DFT results

According to r²SCAN+SOC, CrNbF₆ (P4/mmm) (spins ferromagnetic) has a density of states within about 0.2 eV of the Fermi level of 0.334 states/eV per atom, a largest spin moment on one atom of 3.121 μB and a largest orbital moment on one atom, in size of 0.082 μB. According to DFT (PBEsol), MnPt₆Ni₅ (Immm) has a formation energy of -0.1 eV per atom. At the hybrid DFT (HSE06) level, Hf3Zr6Ti3Fe2Se4 (P31m) shows a density of states within about 0.4 eV of the Fermi level of 0.474 states/eV per atom. At the MEAM (force field) level, Mn₅Fe₂Co₇ (P4/mmm) shows a shear modulus (Hill average) of 45.24 GPa, a Young's modulus (Hill average) of 125.5 GPa, an elastic constant C11 of 198.0 GPa, an elastic constant C12 of 185.0 GPa, an elastic constant C13 of 174.6 GPa and an elastic constant C33 of 210.0 GPa. At the optB86b-vdW level, TiSnPtS₆ (P-31c) (on the lattice of HfSnPtS6) shows a computed smallest direct gap of 0.662 eV. According to vdW-DF2, Ge₂Si₇C (Imm2) has a formation energy of 0.2 eV per atom. According to DFT (PBEsol), ZnInGaSe₃Te (P1) (-1.2% uniaxial strain along [100]) has a mean electron effective mass of 0.12 electron masses. According to SevenNet-l3i5 (machine-learned potential), tin diselenide (P6₃/mmc) (remark: doubtful: it includes the strain energy of another functional's geometry) has a formation energy of -0.1 eV per atom. As measured, SnSe2 (P-3m1) has a formation enthalpy of -124.7 kJ/mol, or -0.4308 eV/atom (298 K). At the r²SCAN+D3(BJ) level, 1T-hafnium diselenide (P-3m1) (+3% uniaxial strain along [0001], other dimensions held) shows a mean electron effective mass of 0.49 electron masses. At the r²SCAN+D3(BJ) level, SnClI₃ (P6₃mc) shows a volume of 44 Å³ per atom. According to GLLB-SC, BaBiSe2F (P4/nmm) (+0.5% uniaxial strain along [110]) has a hole mass (harmonic mean over directions) of 0.316 m_e. According to revTPSS, BaZn₂Bi₂ (I4/mmm) has a computed band gap of 0.0 eV.